DFT results

| Formula | Symmetry | Case | Functional | Energy in PBEsol above the mixture of its competing phases [meV per atom] |
|---|---|---|---|---|
| hexagonal Ni2In | P63/mmc | compare: mixture | PBEsol against the same mixture | 99 |
| LiSb2Te3Th4 | R-3m | compare: mixture | PBEsol against the same mixture | 40 |
| B4Ru4Sc | I4_1/acd | compare: mixture | PBEsol against the same mixture | 65 |
| Cu4Si4Y3 | Immm | compare: mixture | PBEsol against the same mixture | -6 |
| Ge2O6Si | C2 | compare: mixture | PBEsol against the same mixture | 67 |
| Dy6Ni16Si7 | Fm-3m | compare: mixture | PBEsol against the same mixture | 12 |
| Al7Cu16Nd6 | Fm-3m | compare: mixture | PBEsol against the same mixture | 27 |
| B5Os4 | P6_3/mmc | compare: mixture | PBEsol against the same mixture | -6 |
| H2NaO4V | Fdd2 | compare: mixture | PBEsol against the same mixture | 46 |
| CClLu | C2/m | compare: mixture | PBEsol against the same mixture | 97 |
| CaGa2Ni4 | P4_2/mnm | compare: mixture | PBEsol against the same mixture | 47 |
| AgLi5O3 | C2/m | compare: mixture | PBEsol against the same mixture | 30 |
| SrYS2 | R-3m | compare: mixture | PBEsol against the same mixture | 21 |
| TiNb5B6S6 | P31m | compare: mixture | PBEsol against the same mixture | 25 |